crystal; symmetry; case; method; result
HfTiO4; Cm; N substituting for O (next to 1 Hf and 2 Ti), 12.5% N; PBE; "length of lattice vector a 13.04 angstrom; b-axis length 3.891 angstrom; cell length c 6.877 angstrom; average nearest-neighbor distance at the 3-coordinate dopant site 2.122 angstrom; ΔV/V (per-atom volumes) 1.903 %"
Na2PdC2; P-3m1, No. 164; B_{C}, biaxially strained by -2% in the ordered crystal's own (0001) plane, 1 out of 12; PBEsol; "length of lattice vector a 4.370 angstrom; cell length c 5.253 angstrom; average nearest-neighbor distance at the doped site 1.399 angstrom; ΔV/V (per-atom volumes) 0.474 %"